First-principles data

hydroxylated monoclinic HfO2(-111), with 2.3 terminal OH, 2.3 bridging OH and 2.3 H2O per nm², C atom (in C4F5; bonded to C and F, and to O of the surface) of reacted hexafluorobutadiene (split into F (on Hf) and C4F5 (on O)), coverage 0.76 per nm² | PBEsol ΔSCF on r2SCAN+rVV10 geometries (remark: its lab check passed, but had no case like this; other products may be lower) | C 1s binding energy (referenced to the vacuum level of the adsorbate-free surface, calibrated to one measured line) 293.05 eV
non-crystalline Al2O3 carrying 7.2 OH per nm² of surface, C atom (in a molecule with no bond to the surface; bonded to H, 2 C and Mo; one of 12 alike) of intact adsorbed Mo(C6H6)2, adsorption density 0.90 nm⁻² | r2SCAN ΔSCF on r2SCAN+rVV10 geometries (remark: its lab check passed, but had no case like this; one small patch, and a learned potential made the glass; the surface is metastable, as it has a lower form) | C 1s binding energy (referenced to the vacuum level of the adsorbate-free surface, calibrated to one measured line) 289.25 eV
α-cristobalite SiO2(101) with 4.9 single silanols per nm², C atom (in a molecule with no bond to the surface; bonded to 3 H and N; one of 3 alike) of intact adsorbed AlH3(NMe3), coverage 0.61 per nm² | r2SCAN ΔSCF on r2SCAN+rVV10 geometries (remark: its lab check passed, but had no case like this) | C 1s binding energy (referenced to the vacuum level of the adsorbate-free surface, calibrated to one measured line) 292.11 eV
β-Si3N4(0001) with 6.0 NH2 and 6.0 NH per nm², C atom (in a molecule with no bond to the surface; bonded to 4 C) of intact adsorbed dicobalt hexacarbonyl tert-butylacetylene, coverage 0.67 per nm² | PBEsol ΔSCF on r2SCAN+rVV10 geometries (remark: its lab check passed, but had no case like this) | C 1s binding energy (referenced to the vacuum level of the adsorbate-free surface, calibrated to one measured line) 290.36 eV
surface-hydroxylated anatase TiO2(001) (4.7 OH_t/nm²), C atom (bonded to 2 H and 2 C; one of 2 alike) of intact adsorbed BuNH2, adsorption density 0.78 nm⁻² | HSE06 ΔSCF on r2SCAN+rVV10 geometries (remark: the real surface's full reconstruction is left out; at best metastable, as a reacted form is lower) | C 1s binding energy (referenced to the vacuum level of the adsorbate-free surface, calibrated to one measured line) 290.50 eV